Computed values

1. InMoSbO6 (P42nm): r2SCAN meta-GGA upper limit of the phonon spectrum 748 1/cm, maximum ωLO(Γ) 746 1/cm, average phonon wavenumber 371 1/cm, equivalent Debye temperature for the first phonon frequency moment 711 K, widest gap in the phonon density of states 0 1/cm, ZPE 68.9 meV atom⁻¹
2. Ba3 Cr2 S6 (#167): r2SCAN meta-GGA upper limit of the phonon spectrum 330 1/cm, average phonon wavenumber 182 1/cm, equivalent Debye temperature for the first phonon frequency moment 349 K, widest gap in the phonon density of states 0 1/cm, ZPE 33.8 meV atom⁻¹, heat capacity per unit mass at constant volume and 298 K 0.359 J g⁻¹ K⁻¹